First-principles data

crystal; symmetry; theory; result
iron cobalt boride FeCo₂B; No. 82; GGA-PBE; "density 8.12 g/cm³; cohesive energy 5.49 eV/atom; states at Fermi level 0.89 per eV per atom"
KGaSn2Se6; P1; r²SCAN+rVV10; "density 4.58 g/cm³; energy above competing phases 23 meV/atom; cohesive energy 3.41 eV/atom"